Calculations on a Zn atom (bonded to 4 O and 1 H; to 4 O without the defect; 1.68 Å from the defect) at interstitial H (charge -1; as H on metal; nearest metals Zn at 1.7 Å, Zn at 1.7 Å, Ga at 2.9 Å, Zn at 3.2 Å and Zn at 3.2 Å) in amorphous gallium zinc oxide with an atomic Ga:Zn ratio of 1:5 with DFT-r2SCAN (remark: not checked against measurements; a learned potential made the glass; usually not the lowest form at this charge; without the cell's charged background, about 0.2 eV higher per unit of positive charge; with the core hole its sign may differ) yield an initial-state contribution to the Zn 1s binding energy shift from the average over Zn atoms in the defect-free film of 0.38 eV and an initial-state Zn 1s core-level shift (CLS) from the same atom's binding energy in the pristine structure of -0.43 eV. With DFT-r2SCAN, we obtain for a Zn atom (bonded to 4 O; 3.49 Å from the defect) at an O vacancy (charge +2; the missing O was bonded to 1 Ga and 3 Zn; nearest metals Ga at 2.2 Å, Zn at 2.7 Å, Zn at 2.8 Å, Zn at 2.8 Å and Zn at 3.1 Å) in amorphous gallium zinc oxide with an atomic Ga:Zn ratio of 1:1 (remark: not checked against measurements; a learned potential made the glass; includes a lasting rearrangement of the glass; without the cell's charged background, about 0.2 eV higher per unit of positive charge; with the core hole its sign may differ) an initial-state contribution to the Zn 1s binding energy shift from the average over Zn atoms in the defect-free film of -0.18 eV and an initial-state Zn 1s core-level shift (CLS) from the same atom's binding energy in the pristine structure of 0.43 eV. Calculations on a Zn atom (bonded to 4 O; 3.99 Å from the defect) at an O vacancy with one H 4.0 Å away (charge -1; as H on metal; the missing O was bonded to 1 Ga and 2 Zn; the metals nearest to the vacant site are Zn at 1.4 Å, Zn at 1.7 Å, Ga at 2.1 Å, Ga at 3.1 Å and Zn at 3.2 Å) in amorphous Ga-Zn oxide (Ga:Zn = 1:2) with DFT-r2SCAN (remark: not checked against measurements; a learned potential made the glass; metals trap two of the electrons, and in HSE06 such forms are almost never as stable as charge +1; without the cell's charged background, about 0.2 eV higher per unit of positive charge; with the core hole its sign may differ) yield an initial-state contribution to the Zn 1s binding energy shift from the average over Zn atoms in the defect-free film of -0.13 eV and an initial-state Zn 1s core-level shift (CLS) from the same atom's binding energy in the pristine structure of 0.07 eV. Calculations on a Zn atom (bonded to 4 O; 3.68 Å from the defect) at an O vacancy with one H 2.9 Å away (charge -1; as H on metal; the missing O was bonded to 1 In and 3 Zn; the metals nearest to the vacant site are Zn at 1.5 Å, Zn at 1.6 Å, Zn at 1.9 Å, In at 2.7 Å and In at 2.9 Å) in amorphous In-Zn oxide (In:Zn = 1:2) with DFT-r2SCAN (remark: not checked against measurements; a learned potential made the glass; metals trap two of the electrons, and in HSE06 such forms are almost never as stable as charge +1; without the cell's charged background, about 0.2 eV higher per unit of positive charge; with the core hole its sign may differ) yield an initial-state contribution to the Zn 1s binding energy shift from the average over Zn atoms in the defect-free film of -0.06 eV and an initial-state Zn 1s core-level shift (CLS) from the same atom's binding energy in the pristine structure of -0.15 eV. With DFT-r2SCAN, we obtain for a Zn atom (bonded to 5 O; 3.50 Å from the defect) at an O vacancy (charge +2; the missing O was bonded to 1 In, 1 Ga and 2 Zn; nearest metals Zn at 2.2 Å, Ga at 2.3 Å, Zn at 2.4 Å, In at 2.6 Å and Zn at 3.4 Å) in a-In–Ga–Zn–O with cation ratio In:Ga:Zn = 2:1:3 (remark: not checked against measurements; a learned potential made the glass; without the cell's charged background, about 0.2 eV higher per unit of positive charge; with the core hole its sign may differ) an initial-state contribution to the Zn 1s binding energy shift from the average over Zn atoms in the defect-free film of -0.23 eV and an initial-state Zn 1s core-level shift (CLS) from the same atom's binding energy in the pristine structure of 0.01 eV. With DFT-r2SCAN, we obtain for a Zn atom (bonded to 4 O; 3.25 Å from the defect) at interstitial H (charge -1; as a hydroxyl; nearest metals Zn at 2.4 Å, Ga at 2.4 Å, Ga at 2.4 Å, Zn at 2.5 Å and Ga at 2.6 Å) in amorphous gallium zinc oxide with an atomic Ga:Zn ratio of 2:1 (remark: not checked against measurements; a learned potential made the glass; metals trap two of the electrons; includes a lasting rearrangement of the glass; without the cell's charged background, about 0.2 eV higher per unit of positive charge; with the core hole its sign may differ) an initial-state contribution to the Zn 1s binding energy shift from the average over Zn atoms in the defect-free film of -0.04 eV and an initial-state Zn 1s core-level shift (CLS) from the same atom's binding energy in the pristine structure of 0.14 eV. Calculations on a Zn atom (bonded to 4 O; 3.98 Å from the defect) at an O vacancy with one H 2.9 Å away (charge -1; as H on metal; the missing O was bonded to 2 In, 1 Ga and 1 Zn; the metals nearest to the vacant site are Ga at 1.6 Å, In at 1.9 Å, Zn at 2.3 Å, In at 2.3 Å and Zn at 3.0 Å) in amorphous In-Ga-Zn oxide (In:Ga:Zn = 2:1:1) with DFT-r2SCAN (remark: not checked against measurements; a learned potential made the glass; it may ionize in a larger cell; metals trap two of the electrons, and in HSE06 such forms are almost never as stable as charge +1; without the cell's charged background, about 0.2 eV higher per unit of positive charge; with the core hole its sign may differ) yield an initial-state contribution to the Zn 1s binding energy shift from the average over Zn atoms in the defect-free film of -0.19 eV and an initial-state Zn 1s core-level shift (CLS) from the same atom's binding energy in the pristine structure of 0.02 eV. Calculations on a Zn atom (bonded to 4 O; 2.74 Å from the defect) at interstitial H (charge +1; as a hydroxyl; nearest metals Ga at 2.3 Å, Zn at 2.3 Å, Zn at 2.7 Å, Ga at 2.8 Å and In at 3.0 Å) in low-density amorphous InGaZnO4 (5.53 g/cm³) with DFT-r2SCAN (remark: not checked against measurements; a learned potential made the glass; without the cell's charged background, about 0.2 eV higher per unit of positive charge; with the core hole its sign may differ) yield an initial-state contribution to the Zn 1s binding energy shift from the average over Zn atoms in the defect-free film of 0.08 eV and an initial-state Zn 1s core-level shift (CLS) from the same atom's binding energy in the pristine structure of 0.15 eV.